DFT results

Task: estimate the PBEsol ΔSCF on r2SCAN+rVV10 geometries result for a surface Ge atom (bonded to 3 Ge, and to B of the adsorbate; 0.4 Å below the adsorbate-free surface's top heavy atom) beside intact adsorbed BCl3 on bare Ge(100) in the p(2×2) buckled-dimer reconstruction (at a coverage of 0.78/nm²) (remark: its lab check passed, but had no case like this; partly dissociated, with a bond stretched by over 18%; a 3p hole stands in for the 3d one; at best metastable, as a reacted form is lower).
Answer: BE(Ge 3d5/2) relative to E_vac of the surface prior to adsorption (single-line experimental calibration) 33.71 eV and ΔEB(Ge 3d5/2) relative to the substrate line -0.11 eV